{"formula": "LaOs4As12", "sg": "Im-3", "case": "neutral Os vacancy, 34-atom cell, from the pure elements", "xc": "DFT-r2SCAN", "formation energy [eV]": 2.94}
{"formula": "Mo2V2S7Te", "sg": "P3m1", "case": "neutral Te-on-S antisite (site 6 of 7), 36-atom cell, from the pure elements", "xc": "DFT-r2SCAN", "remark": "doubtful: it includes the strain energy of another functional's geometry", "formation energy [eV]": 1.11}
{"formula": "MgCu3Zn9", "sg": "P-1", "case": "neutral Zn vacancy (14-fold site), 26-atom simulation cell, with respect to the elemental phases", "xc": "MACE-MPA-0 (machine-learned potential)", "formation energy [eV]": 0.65}
{"formula": "PbBi2SnO6", "sg": "R-3", "case": "neutral antisite Sn on the Bi sublattice, 40-atom simulation cell, with respect to the elemental phases", "xc": "AM05", "remark": "doubtful: the cells may differ in a second way, such as a distortion that only some of them made, so their differences needn't come from the stated change", "formation energy [eV]": 0.52}
{"formula": "Nb3Mo2", "sg": "I4/mmm", "case": "neutral Mo vacancy, molybdenum-rich, 25 atoms/cell", "xc": "PET-OMAD-S (machine-learned potential)", "formation energy [eV]": 2.74}
{"formula": "V3W", "sg": "Fm-3m", "case": "neutral W vacancy, tungsten-rich, 32 atoms/cell", "xc": "r²SCAN+SOC", "formation energy [eV]": 3.36}
{"formula": "AuInBi", "sg": "P3m1", "case": "neutral Au interstitial, 36-atom cell, from the pure elements", "xc": "DFT-r2SCAN", "formation energy [eV]": 0.75}
{"formula": "BaY3Ru", "sg": "P63/mmc", "case": "neutral Ru vacancy, 30-atom cell, from the pure elements", "xc": "DFT-r2SCAN", "formation energy [eV]": 1.77}
{"formula": "Ba6PtAu2Zn", "sg": "R3", "case": "neutral Ba vacancy (site 1 of 2), 30-atom simulation cell, with respect to the elemental phases", "xc": "PET-OMat-S (machine-learned potential)", "formation energy [eV]": 1.23}
{"formula": "BaCaHf2O6", "sg": "Imm2", "case": "neutral O vacancy (site 2 of 3), 30-atom simulation cell, with respect to the elemental phases", "xc": "MACE-MPA-0+D3(BJ) (machine-learned potential)", "formation energy [eV]": 6.71}
{"formula": "Ga4Al3Sb7", "sg": "P1", "case": "neutral Al vacancy (site 1 of 2), 28-atom simulation cell, with respect to the elemental phases", "xc": "DFT-r2SCAN", "formation energy [eV]": 2.78}
{"formula": "Ba2TaRuO6", "sg": "P4/mmm", "case": "neutral H interstitial defect, 30-atom simulation cell, with respect to the elemental phases", "xc": "SevenNet-0 (machine-learned potential)", "formation energy [eV]": 0.24}
{"formula": "Ni4AuGa3", "sg": "P4/mmm", "case": "neutral antisite Au on the Ni sublattice, 32-atom simulation cell, with respect to the elemental phases", "xc": "DFT-r2SCAN", "formation energy [eV]": 1.12}
{"formula": "Ti5Sn3O", "sg": "P63/mcm", "case": "neutral O interstitial, 36-atom cell, from the pure elements", "xc": "DFT-r2SCAN", "formation energy [eV]": -2.46}
{"formula": "Cd7HgSe7Te", "sg": "Cm", "case": "neutral Se vacancy (site 5 of 7), 32-atom simulation cell, with respect to the elemental phases", "xc": "DFT-PBEsol", "formation energy [eV]": 2.69}
{"formula": "Zr4Co7Ge6", "sg": "Im-3m", "case": "neutral Co vacancy (6-fold site), 34-atom simulation cell, with respect to the elemental phases", "xc": "DFT-PBEsol", "formation energy [eV]": 2.21}
{"formula": "Hf2TiZrO8", "sg": "I-4", "case": "neutral antisite Zr on the Hf sublattice (8-fold site), 48-atom simulation cell, with respect to the elemental phases", "xc": "DFT-PBEsol", "formation energy [eV]": 0.09}
{"formula": "ZrTa3C4", "sg": "I4/mmm", "case": "neutral Zr vacancy, 32-atom cell, from the pure elements", "xc": "PET-OMat-S (machine-learned potential)", "formation energy [eV]": 5.01}
{"formula": "Ti2WTa2C5", "sg": "R-3m", "case": "neutral Ta vacancy, 40-atom simulation cell, with respect to the elemental phases", "xc": "r²SCAN+SOC", "formation energy [eV]": 4.92}
{"formula": "Pt2Cu3Al4", "sg": "P2/m", "case": "neutral Cu vacancy (next to 5 Al, 2 Cu and 3 Pt), 36-atom simulation cell, with respect to the elemental phases", "xc": "DFT-PBEsol", "formation energy [eV]": 0.42}
{"formula": "Ta3W4Mo2", "sg": "P-3m1", "case": "neutral Mo vacancy, 36-atom simulation cell, with respect to the elemental phases", "xc": "PET-OMAD-S (machine-learned potential)", "formation energy [eV]": 4.67}
{"formula": "Ba3Ga4Si2", "sg": "C2/m", "case": "neutral Ga vacancy (next to 1 Ga and 2 Si), 27-atom simulation cell, with respect to the elemental phases", "xc": "DFT-PBEsol", "formation energy [eV]": 1.77}
{"formula": "Ca4Pd2N", "sg": "I4/mmm", "case": "neutral N interstitial, 35-atom cell, from the pure elements", "xc": "DFT (LDA)", "remark": "doubtful: it includes the strain energy of another functional's geometry", "formation energy [eV]": -1.15}
{"formula": "HfTiPtS6", "sg": "P3m1", "case": "neutral Hf-on-Pt antisite, 36-atom cell, from the pure elements", "xc": "DFT (LDA)", "remark": "doubtful: it includes the strain energy of another functional's geometry", "formation energy [eV]": -2.77}